Calculated properties

Within PET-OMAD-S (machine-learned potential), Cs1 N4 Nb1 Rb1 V1 (F-43m, no. 216) (remark: doubtful: the cell and its end members may not have kept one structure) is found to have an enthalpy of mixing ΔH_mix from the F-43m end members CsRbV2N4 and CsRbNb2N4 of 7.218 meV per atom.